DFT results

crystal & space group & system & functional & remark & result \\
\hline
cubic dicopper oxide & Pn-3m, no. 224 & point defect Na$_{i}$, at the energy minimum of the migration path & GGA-PBEsol & not checked against measurements & ΔV$_{rel}$ (q = +1, E$_{F}$ = E$_{V}$) -1.1 Å³; Ω$_{rel}$ for q = +1 with E$_{F}$ at the conduction-band minimum 1.9 Å³ \\
aqueous cleavage of the Sn-O bond of Sn(OH)3-OGa(OH)2(H2O) (a cluster model of an oxide of In, Ga, Zn or Sn, such as IGZO or ITO) by oxalic acid & - & extra explicit waters: 3, etchant: 1 M, path: new group binds to the metal first & r²SCAN-D4/SMD//B3LYP-D4 & this method missed its lab check; the change with temperature is unreliable; the metal has fewer neighbors than in many solids, so may react far more easily than its film; the metal may hold too few waters; ωB97M-V's barriers on metals are below measured ones; forms with a further bridge, which can be much lower, were left out & per-bond log10 TST rate (rate in s⁻¹) for 1 M etchant at T = 80 °C 5.0 \\
Si at the coincidence interface of Ru(0001) with Si-terminated 3C-SiC(111) & - & one solute atom per 0.76 nm², with SiC strained 1.4% and 1.4% to fit a 4:3 surface-cell match at 30° rotation & RPBE & the same calculation in r2SCAN missed its lab check; an idealized interface, with no sites tried inside the SiC; includes a transfer of charge that parted faces wouldn't have & change in Griffith work of interfacial separation per solute atom (Rice-Wang, negative if embrittling), solute on the SiC fracture surface -0.18 eV \\
monoclinic HfO2 & P21/c & Li on Hf's site & r2SCAN meta-GGA & this charge state isn't settled & shortest Li–O bond length, q = +1 1.91 Å; off-center displacement of Li (charge state +1) 0.80 Å; shortest Li–O bond length, q = -2 1.96 Å; off-center displacement of Li (charge state -2) 0.29 Å \\
aqueous [MoO$_{3}$(C$_{2}$H$_{5}$O$_{2}$)]⁻ ion & - & tetrahedral, singlet, ligand bound by 1 alcohol O, protonated at alcohol O; ligand, in any protonation state: ethylene glycol & B3LYP-D4/C-PCM with no outer waters & - & O–H bond length for the most positively charged H 0.977 Å; ZPVE 220.1 kJ/mol; coordination number of the Mo center 4 \\
(001) SrO/BaO superlattice in the rock-salt structure & - & 2 and 2 cation planes in turn, stress-free, space group P4/nmm, pseudocubic axes a ≤ b, single domain at 0 K and fixed strain & DFT-LDA & not checked against measurements & effective dielectric permittivity across the layers for a field swing of ±1 MV/cm 32.2; induced dipole moment per unit volume perpendicular to the layers at 1 MV/cm 2.77 μC cm⁻²; stored energy density at an out-of-plane field of 1 MV/cm 1.39 J/cm³ \\
hexagonal carborundum & P6$_{3}$mc, no. 186 & 4H polytype, [10-11] uniaxial tension, all other stress components zero & r2SCAN meta-GGA & - & true stress in tension at 15% strain 49.8 GPa; true stress in tension at 17.5% strain 53.1 GPa; true stress in tension at 19.1% strain 53.4 GPa; true stress in tension at 20% strain 53.1 GPa \\
clean Pt(111) & - & tricarbonyl(trimethylenemethane)ruthenium adsorbed on a full inhibitor layer of acetylacetone (enol) (bound by Hacac → C5H7O2* + ½ H2; 2.4 per nm²), less one molecule per cell,, supercell area of 1.67 nm² & r²SCAN+rVV10 & - & nearest-neighbour distance from the molecule's C to surface Pt 1.97 Å; z(Ru, precursor) − z(top heavy atom, undisturbed layer) -1.4 Å; sum of the Bader net atomic charges over the adsorbed molecule -0.29 e \\